Task: estimate the DFT-HSE06 result for LiSi3As3 [Pnma].
Answer: computed minimum direct band gap 2.05 eV

Task: estimate the DFT-HSE06 result for LuAuGe [F-43m] (remark: without spin-orbit coupling).
Answer: computed energy gap 0.3 eV